Compound & Space group & Theory & Total magnetic moment per atom [μ_B/atom] \\
\hline
Th4CoC3 & Pm-3m & r2SCAN & 0.00 \\